RuRb2F6 (space group No. 164), on the lattice of Cs2RuF6 by LDA → D(E) averaged from about 0.2 eV below to about 0.2 eV above EF 0.889 states/eV per atom, spin polarization around the Fermi energy -100 %, largest on-site spin moment 1.510 Bohr magnetons
NiGe2SeTe2 (space group No. 139), on the lattice of SnGe2SeTe2 by PBEsol → theoretical electronic band gap 0.0 eV
K3AlF6 (space group I4/mmm) by GW (G0W0@HSE06) → theoretical minimum direct energy gap 10.10 eV
SnSrCu2Se4 (space group No. 121) by PET-MAD-S 1.6 (machine-learned potential) → ΔHf -0.8 eV/atom
Pt5NiCu4 (space group P4/mmm) by PBEsol → V/N 13 Å³ per atom
C10H10O4S2 (space group No. 2), at 8 GPa by DD-r2SCANH → theoretical minimum direct energy gap 4.759 eV
Cu4AgSn (space group C2) by PBEsol (remark: without LO-TO splitting) → highest phonon wavenumber at q = 0 (without LO–TO splitting) 219 cm-1
Zn4SSe2Te (space group I-42m) by PBEsol → density 5.268 g/cm^3, average nearest-neighbor distance ⟨dNN⟩ 2.397 angstrom, a 5.678 angstrom, unit-cell edge length c 11.32 angstrom, mean bond length between the Zn site and its 4 nearest neighbours 2.460 angstrom
MnCo4Te6 (space group R-3), -3% biaxial strain in the (0001) plane, other dimensions held by r2SCAN (remark: not the ground state) → D(E) averaged from about 0.4 eV below to about 0.4 eV above EF 0.365 states/eV per atom, spin polarization around the Fermi energy 53.90 %, largest on-site spin moment 3.996 Bohr magnetons
V2MoTaGeSi (space group No. 6) by PBEsol → V/N 14 Å³ per atom
CrTi6Sb2 (space group No. 38), -2% uniaxial strain along [001] by PBEsol → V/N 17 Å³ per atom
L12 CuAu3 by HSE06 → theoretical electronic band gap 0.0 eV; vs experiment: band gap 0 eV (ordered L1_2, metallic, no gap)